Simulation summary

* CuInHfS4 (space group Imma), sulfur vacancy, 8i site at (0.25, 0.25, 0.01): DD-RSH-CAM (remark: further charges may be stable) (2+/0) CTL above the VBM 1.41 eV, (2+/0) CTL below the CBM 0.24 eV
* ordered Sc0.25Ga0.75N (space group Cm), vanadium incorporated on the scandium sublattice: r2SCAN with HSE06 band edges (remark: further charges may be stable) (2+/+) CTL above the VBM 1.83 eV, (2+/+) CTL below the CBM 1.55 eV, (+/0) CTL above the VBM 2.65 eV, (+/0) CTL below the CBM 0.74 eV
* AgCu2NbSe4 (space group P-42m), selenium vacancy: r2SCAN+rVV10 with HSE06 band edges (+/0) CTL above the VBM 0.31 eV, (+/0) CTL below the CBM 1.71 eV, (0/−) CTL above the VBM 1.75 eV, (0/−) CTL below the CBM 0.27 eV
* BaHfN2 (space group P4/nmm), barium antisite on the hafnium site: r2SCAN with HSE06 band edges (−/2−) CTL above the VBM 1.43 eV, (−/2−) CTL below the CBM 0.86 eV
* chalcopyrite CuAlS2, sulfur vacancy: r2SCAN with HSE06 band edges (2+/0) CTL above the VBM 0.56 eV, (2+/0) CTL below the CBM 2.59 eV, (0/−) CTL above the VBM 2.23 eV, (0/−) CTL below the CBM 0.93 eV
* K2LiGaF6 (space group Fm-3m), fluorine vacancy: HSE06 (+/0) CTL above the VBM 6.36 eV, (+/0) CTL below the CBM 2.67 eV, (0/−) CTL above the VBM 6.62 eV, (0/−) CTL below the CBM 2.41 eV
* Mg2GeSe4 (space group Pnma), germanium antisite on the magnesium site, Wyck. 4a, frac. coords. 0 0 0: r2SCAN with HSE06 band edges (remark: further charges may be stable) (2+/+) CTL above the VBM 0.48 eV, (2+/+) CTL below the CBM 1.95 eV, (+/0) CTL above the VBM 0.86 eV, (+/0) CTL below the CBM 1.56 eV
* Nb2Ir2GaSb (space group I-42d), Sn on Sb's site: r2SCAN with HSE06 band edges (0/−) CTL above the VBM 0.01 eV, (0/−) CTL below the CBM 0.97 eV
* PbCl2-type BaF2, sulfur incorporated on the fluorine sublattice, 4c position, (x, y, z) = (0.47, 0.25, 0.83): r2SCAN with HSE06 band edges (remark: further charges may be stable) (3+/2+) CTL above the VBM 2.41 eV, (3+/2+) CTL below the CBM 6.71 eV, (2+/+) CTL above the VBM 2.59 eV, (2+/+) CTL below the CBM 6.53 eV, (+/0) CTL above the VBM 3.12 eV, (+/0) CTL below the CBM 5.99 eV
* La4Zr3O12 (space group P1), Cl on O's site, site 1a at 0.66 0.49 0.18: HSE06 (+/0) CTL above the VBM 4.36 eV, (+/0) CTL below the CBM 1.11 eV, (0/−) CTL above the VBM 4.75 eV, (0/−) CTL below the CBM 0.73 eV
* Zn3BeTe4 (space group P-43m), fluorine incorporated on the tellurium sublattice: r2SCAN+rVV10 with HSE06 band edges (+/−) CTL above the VBM 1.24 eV, (+/−) CTL below the CBM 1.54 eV, (−/2−) CTL above the VBM 2.07 eV, (−/2−) CTL below the CBM 0.71 eV, (2−/3−) CTL above the VBM 2.55 eV, (2−/3−) CTL below the CBM 0.22 eV
* Li7TaO6 (space group R3), lithium vacancy, 9b position, fractional coordinates 0.02, 0.73, 0.56: r2SCAN with HSE06 band edges (remark: further charges may be stable) (0/−) CTL above the VBM 1.46 eV, (0/−) CTL below the CBM 4.64 eV